r²SCAN run on ordered Zr₀.₂₅Ti₀.₇₅Si (Pm) finished: density of electronic states g(E) within roughly 0.2 eV on either side of the Fermi level = 0.277 states/eV per atom